* Ti3Nb2Mo (P21/m), (102) surface: r²SCAN E_surf 2.25 J/m2
* MgMo3S4 (P-1), (010) surface: r2SCAN+rVV10 E_surf 0.55 J/m2
* Sc₂Si₂O₇ (P2₁/c), (102) slab: r²SCAN E_surf 1.13 J/m2
* Ti₂CuGa (P4/mmm), (212) slab: GGA-PBEsol E_surf 2.10 J/m2
* Y₂ReAl₃ (P6₃/mmc), (213̄0) slab: r2SCAN+rVV10 E_surf 1.68 J/m2
* ScAgIn (P-62m), (10-11) surface: r²SCAN E_surf 1.20 J/m2
* PtIn₈(PF₆)₇F₆ (P1), (001) slab: r²SCAN (remark: perhaps lowered by a distortion) E_surf 0.14 J/m2
* Sr₁₅HgCo₈Nb₈O₄₈ (I4̄), (100) slab, no spin: r2SCAN+U E_surf 1.51 J/m2
* Ba₂NbO(PO₄)₂F (P2₁), (100) slab: r²SCAN E_surf 0.41 J/m2
* La₂Ru₃Ga₉ (Cmcm), (001) slab: r²SCAN E_surf 1.27 J/m2
* Mg₃ZnSe₄ (Pmn2₁), (210) slab: r²SCAN E_surf 0.46 J/m2
* KAgHfTe₃ (P2₁/m), (100) slab: r2SCAN+rVV10 E_surf 0.43 J/m2
* BaAs₂P (C2/m), (110) slab: r²SCAN E_surf 0.44 J/m2
* Na₇Al₂Sb₅ (P2₁/m), (101) slab: r2SCAN+rVV10 E_surf 0.45 J/m2
* 2H-TaS₂, (0001) slab: r2SCAN+D4 E_surf 0.15 J/m2
* Co2InSn (Fm-3m), (221) surface: r²SCAN E_surf 1.03 J/m2